DFT results

formula	symmetry	system	method	remark	surface energy [J/m2]
SrCaTe2	P4/mmm	(110) surface, 19.4 Å film	LDA	doubtful: it includes the strain energy of another functional's geometry	0.4
trigonal PtCuAl<sub>3</sub>	P3m1, trigonal	(11-20)-oriented surface, slab thickness = 8.5 Å	LDA	doubtful: it includes the strain energy of another functional's geometry	1.6
LiAg	R-3m	(10-10) surface, 4.2 Å film	PBEsol	doubtful: it includes the strain energy of another functional's geometry	0.9
MgZnSe2	R-3m	(10-10) surface, 4.4 Å film	r²SCAN	-	0.4
rhombohedral Ba<sub>2</sub>N	R-3m, rhombohedral	(11-20)-oriented surface, slab thickness = 10.1 Å	PBEsol	-	0.6
ZrTiO4	Pc	(010) surface, 14.9 Å film	PET-OMat-S (machine-learned potential)	-	0.9
tetragonal GaSb	I-4m2, tetragonal	(1 0 0)-oriented surface, slab thickness = 16.6 Å	RPBE+D3	doubtful: it includes the strain energy of another functional's geometry	0.6
Tl2CdGeTe4	I-42m	(100) surface, 4.2 Å film	PW91	doubtful: it includes the strain energy of another functional's geometry	0.2
tetragonal NbRh	P4/mmm, tetragonal	(1 1 0)-oriented surface, slab thickness = 10.0 Å	PBEsol	-	2.7
monoclinic In<sub>2</sub>O<sub>3</sub>	C2/m, monoclinic	(1 0 0)-oriented surface, slab thickness = 6.4 Å	r2SCAN+D3(BJ)	doubtful: it includes the strain energy of another functional's geometry	0.8
hexagonal Zn<sub>2</sub>SSe	P6<sub>3</sub>mc, hexagonal	(10-10)-oriented surface, slab thickness = 10.3 Å	Stillinger-Weber (force field)	-	0.9
D019 Mg<sub>3</sub>Sn	-	(0001)-oriented surface, slab thickness = 10.4 Å	PBEsol	-	0.5